Calculated properties

crystal, space group, method, remark, ratio of bulk to shear moduli (K/G), longitudinal speed of sound [km/s], transverse sound velocity [km/s], mean sound speed [km/s], Debye temp. [K], minimum lattice thermal conductivity κ_min [W/mK]
SrIr2GeAs, I4mm, DFT (r2SCAN), "metallic, and in good metals electrons carry most of the heat", 1.91, 3.63, 2.02, 2.25, 247, 0.58
ZrTiAs2Te2, Imm2, DFT (r2SCAN), "metallic, and in good metals electrons carry most of the heat", 1.29, 4.90, 3.03, 3.34, 357, 0.78
Al6(BO3)5F3, P63/m, DFT (r2SCAN), -, 1.55, 9.62, 5.66, 6.27, 900, 2.7
lithium yttrium orthoborate, P21/c, DFT (r2SCAN), -, 1.94, 7.22, 3.99, 4.45, 618, 1.8
rubidium selenate, Pnma, DFT (r2SCAN), -, 2.03, 3.38, 1.84, 2.06, 230, 0.55
MnPdCu6, P-6m2, DFT (r2SCAN), "metallic, and in good metals electrons carry most of the heat", 3.40, 4.84, 2.22, 2.51, 323, 0.97
Ba2AuS3, Immm, r²SCAN+rVV10, "metallic, and in good metals electrons carry most of the heat", 1.97, 3.90, 2.14, 2.39, 235, 0.50
C18H20N2O14S2, P-1, r²SCAN+rVV10, -, 3.82, 3.87, 1.71, 1.93, 271, 0.91
TiPt5Zn2, I4/mmm, DFT (r2SCAN), "metallic, and in good metals electrons carry most of the heat", 2.57, 4.55, 2.30, 2.58, 314, 0.85
Fe2NiRh5, I4/mmm, DFT (r2SCAN), "metallic, and in good metals electrons carry most of the heat", 2.12, 5.87, 3.16, 3.53, 445, 1.2
C12H11N3, P21, r²SCAN+rVV10, -, 2.61, 3.79, 1.91, 2.14, 303, 0.96
Na3MgMn2O6, P1, r²SCAN+U, -, 1.52, 7.47, 4.42, 4.90, 670, 1.9